{"formula": "Cd4AsP7", "sg": "P2", "xc": "PET-OMAD-S (machine-learned potential)", "shear modulus (Hill average) [GPa]": 26.50, "Young's modulus (Hill average) [GPa]": 67.51, "highest zone-centre vibration of the computed cell [cm⁻¹]": 443.7, "energy of mixing from CdAs2 and CdP2 in the I4122 structure [meV/atom]": 6.070, "Poisson's ratio (Hill average)": 0.274, "longitudinal speed of sound in a polycrystal [km/s]": 4.282}
{"formula": "CdNi2Ga", "sg": "P4/mmm", "xc": "LDA", "theoretical band gap [eV]": 0.00}
{"formula": "Lu3Zn2Ga", "sg": "P4/mmm", "case": "in the Y3Zn2Ga lattice", "xc": "HSEsol", "density of states within about 0.2 eV of the Fermi level [states/eV per atom]": 0.480}
{"formula": "α-germanium(II) sulfide", "case": "uniaxial strain ∥ [001]: -0.8%", "measured": "unstrained GeS (Pnma): band gap = 1.8 eV (300 K)", "xc": "rVV10", "theoretical band gap [eV]": 1.28}
{"formula": "Nb2AlC", "sg": "Cm", "xc": "r2SCAN", "density of states within about 0.4 eV of the Fermi level [states/eV per atom]": 0.333, "highest zone-centre vibration of the computed cell [cm⁻¹]": 648.6}
{"formula": "InGeBi", "sg": "Cm", "xc": "PBEsol", "lattice constant a [Å]": 5.054, "lattice constant b [Å]": 4.880, "lattice constant c [Å]": 6.521, "density [g/cm³]": 8.802, "mean distance to the nearest neighbour [Å]": 3.038, "β of the conventional cell [°]": 111.6}
{"formula": "In2Ga3N5", "sg": "R3m", "xc": "r2SCAN", "lowest optical phonon at the zone centre (negative if imaginary) [cm⁻¹]": 58.94, "mean lattice thermal conductivity at 300 K [W/(m K)]": 54.26, "lattice thermal conductivity across the c axis at 300 K [W/(m K)]": 66.25, "mean lattice thermal conductivity at 300 K with a single isotope of each element [W/(m K)]": 57.57}
{"formula": "Hf2Nb2Zn", "sg": "I4/mmm", "xc": "HSE06", "theoretical band gap [eV]": 0.00}
{"formula": "Zn4AsPN6", "sg": "Cm", "case": "+2% isotropic strain within the (010) plane", "xc": "HSE06", "theoretical band gap [eV]": 3.20}
{"formula": "MgHg4SeTe4", "sg": "R3m", "xc": "PET-OMAD-S (machine-learned potential)", "energy of formation [eV per atom]": -0.29}
{"formula": "LiS8", "sg": "P-1", "case": "external pressure of 3 GPa", "xc": "SCAN+rVV10", "density of states within about 0.2 eV of the Fermi level [states/eV per atom]": 0.236}
{"formula": "Ca2AuCuP2", "sg": "P-6m2", "case": "-1% biaxial strain in the (10-10) plane", "xc": "HSE06", "energy relative to the unstrained cell [meV/atom]": 1.782, "mean in-plane stress, positive in tension [GPa]": -1.459}